| Formula | Case | Functional | Remark | Initial-state contribution to the Ga 1s binding energy shift from the average over Ga atoms in the defect-free film [eV] | Ga 1s binding energy shift in the initial-state approximation, relative to the same atom without the defect [eV] |
|---|---|---|---|---|---|
| a-InGaZnO₄ (cooling rate 3 K/ps) | Ga atom (bonded to 5 O; 3.67 Å from the defect) at interstitial H (charge +1; as a hydroxyl; nearest metals Ga at 2.3 Å, Ga at 2.7 Å, In at 2.8 Å, Zn at 2.9 Å and In at 3.0 Å) | r2SCAN | not checked against measurements; a learned potential made the glass; includes a lasting rearrangement of the glass; without the cell's charged background, about 0.2 eV higher per unit of positive charge; with the core hole its sign may differ | 0.20 | -0.06 |
| non-crystalline Ga₂O₃ | Ga atom (bonded to 4 O; 3.80 Å from the defect) at an O vacancy holding two H (charge +2; as one H on metal and a hydroxyl; the missing O was bonded to 3 Ga; nearest metals Ga at 1.8 Å, Ga at 1.8 Å, Ga at 2.6 Å, Ga at 3.1 Å and Ga at 3.5 Å) | r2SCAN | not checked against measurements; a learned potential made the glass; without the cell's charged background, about 0.2 eV higher per unit of positive charge; with the core hole its sign may differ | 0.15 | 0.24 |